Simulation summary

PBEsol predicts that InGa₂AlO₆ (indium gallium aluminum oxide) (space group Cm) (+1% uniaxial strain along [010]) has a d_max from O to its first coordination shell of 2.195 Å and a mean ε_trans of -0.277 %.
PBE predicts that Si₂N₂O (space group Cmc2₁) (+1% uniaxial strain along [100]) has a d_max from O to its first coordination shell of 1.644 Å and a mean ε_trans of -0.232 %.
PBEsol predicts that In2GeSiO7 (space group Cm) (+0.8% biaxial strain in the (001) plane) has a d_max from O to its first coordination shell of 1.760 Å and a relative change in the (001) interplanar spacing of -0.831 %.
LDA gives PbGeO₃ (space group Cm) (-1% uniaxial strain along [100]) a d_max from O to its first coordination shell of 2.148 Å and a mean ε_trans of 0.079 %.